When a (21$\bar{3}$0)-oriented surface of NaRb$_2$ (space group P6$_3$/mmc, #194) is calculated with r²SCAN+rVV10, the surface formation energy is 0.10 J m⁻².

We ran r2SCAN meta-GGA on the (331) surface of V3Ru (space group Fm-3m) and found that its surface formation energy is 3.22 J m⁻².

When a (010)-oriented surface of AgBO$_2$ (space group Cc, #9) is calculated with r2SCAN meta-GGA, the surface formation energy is 0.55 J m⁻².

When a (010)-oriented surface of beta-GaNaO$_2$ is calculated with r2SCAN meta-GGA, the surface formation energy is 1.25 J m⁻².

We ran r2SCAN meta-GGA on the (11-23) surface of BaSrTi2O6 (space group R3m) and found that its surface formation energy is 1.14 J m⁻².

We ran r²SCAN+rVV10 on a (120)-oriented surface of GeAs$_2$Se$_4$ (space group P4$_2$/m, #84) and found that its surface formation energy is 0.32 J m⁻².

We ran r2SCAN meta-GGA on a (11$\bar{1}$)-oriented surface of WTaY$_5$O$_{12}$ (space group C2, #5) (remark: may be polar) and found that its surface formation energy is 1.33 J m⁻².

We ran r2SCAN meta-GGA on the (01-13) surface of Sc2C (space group P-3m1) and found that its surface formation energy is 1.20 J m⁻².

When a (20$\bar{3}$)-oriented surface of PdLa$_4$O$_7$ (space group C2/m, #12) is calculated with r2SCAN meta-GGA, the surface formation energy is 0.95 J m⁻².

When a (10$\bar{1}$0)-oriented surface of Zn$_3$CuIrLi (space group P3m1, #156) is calculated with r2SCAN meta-GGA, the surface formation energy is 1.22 J m⁻².

When a (31$\bar{3}$)-oriented surface of La$_6$O$_{10}$ (space group C2/m, #12) is calculated with r2SCAN meta-GGA, the surface formation energy is 0.89 J m⁻².

We ran r2SCAN meta-GGA on the (10-11) surface of HfTa2Co2CuInSnGe (space group P3m1) (no spin) (remark: may be polar) and found that its surface formation energy is 2.03 J m⁻².

When a (0001)-oriented surface of TlZr$_2$ScB$_5$ (space group R$\bar{3}$m, #166) is calculated with r2SCAN meta-GGA, the surface formation energy is 0.49 J m⁻².

We ran r2SCAN meta-GGA on a (121)-oriented surface of Rh$_4$U$_3$P$_4$ (space group Immm, #71) and found that its surface formation energy is 1.31 J m⁻².

We ran r2SCAN meta-GGA on a (01$\bar{1}$5)-oriented surface of PtNi$_3$Mg$_2$ (space group R$\bar{3}$m, #166) and found that its surface formation energy is 1.80 J m⁻².

We ran r²SCAN+rVV10 on a (10$\bar{1}$1)-oriented surface of Al$_{16}$Sb$_{19}$ (space group R3, #146) (remark: may be polar) and found that its surface formation energy is 0.75 J m⁻².

We ran r2SCAN meta-GGA on a (112)-oriented surface of NiFe$_3$Zr$_2$ (space group Pmma, #51) and found that its surface formation energy is 2.35 J m⁻².

We ran r2SCAN meta-GGA on the (001) surface of TaMo2Ga2B4 (space group P42/mmc) and found that its surface formation energy is 1.37 J m⁻².

We ran r2SCAN meta-GGA on a (0001)-oriented surface of PtRu (space group R$\bar{3}$m, #166) and found that its surface formation energy is 1.27 J m⁻².

When a (310)-oriented surface of SnCoPa (space group F$\bar{4}$3m, #216) (no spin) is calculated with r2SCAN meta-GGA, the surface formation energy is 1.48 J m⁻².

We ran r2SCAN meta-GGA on a (111)-oriented surface of α-Ce (space group Fm$\bar{3}$m, #225) and found that its surface formation energy is 1.20 J m⁻².

We ran r2SCAN meta-GGA on the (012) surface of Ta3VP4 (space group Pmm2) and found that its surface formation energy is 2.45 J m⁻².

When a (01$\bar{1}$5)-oriented surface of Al$_3$Ga$_5$SiO$_{14}$ (space group R3, #146) is calculated with r2SCAN meta-GGA, the surface formation energy is 1.53 J m⁻².

When the (710) surface of Mg3Nb4O12F2 (space group C2/c) is calculated with r2SCAN meta-GGA, the surface formation energy is 1.14 J m⁻².

We ran r2SCAN meta-GGA on a (001)-oriented surface of CuP$_{15}$ (space group P2$_1$/c, #14) and found that its surface formation energy is 0.10 J m⁻².

When a (0001)-oriented surface of Au$_4$Ag$_2$Pd$_3$ (space group P31m, #157) is calculated with r2SCAN meta-GGA, the surface formation energy is 0.95 J m⁻².

We ran r2SCAN meta-GGA on the (051) surface of Co2MnN3 (space group Imm2) and found that its surface formation energy is 1.47 J m⁻².

When the (331) surface of TaCoGe (space group F-43m) (no spin) is calculated with r2SCAN meta-GGA (remark: may be polar), the surface formation energy is 2.84 J m⁻².

When the (20-1) surface of In2AlI5 (space group C2/m) is calculated with r2SCAN meta-GGA, the surface formation energy is 0.05 J m⁻².

When a (10$\bar{1}$1)-oriented surface of Pt$_3$B (space group P6$_3$22, #182) is calculated with RPBE, the surface formation energy is 1.24 J m⁻².

When a (0001)-oriented surface of Ga$_2$Pt$_2$Mg$_3$Sr (space group P3m1, #156) is calculated with r2SCAN meta-GGA, the surface formation energy is 0.42 J m⁻².

We ran r2SCAN meta-GGA on a (10$\bar{1}$2)-oriented surface of Al$_2$K$_2$Sb$_2$O$_9$ (space group P$\bar{3}$c1, #165) and found that its surface formation energy is 0.56 J m⁻².